When one Mo atom on a free-standing 1H-WS2 sheet with a WS3 vacancy complex cut from the top side, three S neighbours of the missing W being absent is calculated with RPBE on r2SCAN+rVV10 geometries (remark: not checked against measurements; the top is a crossing of two electronic states; assumes that the spin changes freely; leaving the opening costs more), the barrier to pass through the sheet from where it lands (from above) is 0.06 eV, the barrier to pass through the sheet from where it lands (from below) is 0.97 eV and the barrier to pass through the sheet from its deepest site is 0.98 eV.

When hydroxylated anatase TiO2 (001) (4.7 terminal OH nm⁻²) loaded with 3.1 HF nm⁻² (1.28 nm² cell) is calculated with HSE06//r2SCAN+rVV10, the highest occupied level of the slab (relative to vacuum) is -8.45 eV and the lowest unoccupied level of the slab (relative to vacuum) is -4.66 eV.

When the gas-phase dissociation SiCpCl2 → SiCpCl + Cl is calculated with CCSD(T)//ωB97X-D3(BJ) (remark: not checked against measurements), the bond dissociation energy at 0 K is 2.55 eV.

When NaSn2As2 [R-3m, rhombohedral] (r2SCAN structure) is calculated with r2SCAN + spin-orbit coupling (remark: without dispersion, so weakly bound layers or chains may lie too far apart), the product ρλ of resistivity and mean free path (constant mean free path, along a) is 29.6 ×10⁻¹⁶ Ω m², the product ρλ of resistivity and mean free path (constant mean free path, along c) is 60.3 ×10⁻¹⁶ Ω m² and the product ρλ of resistivity and mean free path (constant mean free path, from the conductivity's mean over directions) is 35.6 ×10⁻¹⁶ Ω m².